4H-silicon carbide, rhodium substituting for silicon, 4H polytype, charge -1, spin 1, on the hexagonal site of Si, about Cs symmetry, nucleus: C with 3 Si at 1.83 Å and 1 Rh at 2.08 Å, 2.08 Å from the atom with the most spin | r²SCAN on HSE06 geometries (remark: the ground state is unsure; in a test radical the isotropic part was over 25% off the all-electron value) | isotropic HFCC for ¹³C: 23.3 MHz | dipolar ¹³C hyperfine coupling constant T (A∥ = a$_{iso}$ + 2T): 7.35 MHz
cubic diamond (carbon), substitutional technetium, charge +1, spin 1, about Td symmetry, nucleus: C with 4 C at 1.54 Å, 3.57 Å from the atom with the most spin, mean of 6 alike | PBEsol on HSE06 geometries | isotropic HFCC for ¹³C: 0.06 MHz | dipolar ¹³C hyperfine coupling constant T (A∥ = a$_{iso}$ + 2T): 0.43 MHz | spin-up minus spin-down electron count in the atom's Voronoi cell: 0.000 electrons